As measured, GeS (Pnma) has a formation enthalpy of -69 kJ/mol (298 K). r2SCAN+D4 predicts that germanium monosulfide (Imm2) has a formation energy per atom of -0.24 eV atom⁻¹.

r²SCAN predicts that SrHgS2 (R-3m) has a formation energy per atom of -1.30 eV atom⁻¹.

r2SCAN+rVV10 gives Li3NbS4 (P-43m) a formation energy per atom of -1.26 eV atom⁻¹.

r²SCAN predicts that Mg3Hg2 (P4/mbm) has a formation energy per atom of -0.20 eV atom⁻¹.

PBEsol predicts that LiAlGe (P4/nmm) has a formation energy per atom of -0.24 eV atom⁻¹.

HSE06 predicts that LiSc(CN2)2 (C2/m) has a formation energy per atom of -0.75 eV atom⁻¹.

HSE06 gives BaCdPF (P4/nmm) a formation energy per atom of -1.95 eV atom⁻¹.

r2SCAN+rVV10 predicts that Rb3TaO4 (Pnma) has a formation energy per atom of -2.45 eV atom⁻¹.